{"compound": "(001)-oriented LiSbS2 surface", "space_group": "#15", "system": "8.2 Å slab", "method": "DFT (PBEsol)", "remark": "doubtful", "surface energy per unit area [J/m^2]": 0.33}